MgCd6O7 (Imm2) was studied in MACE-MPA-0 (machine-learned potential), where its volume equals 16.3 Å³ per atom.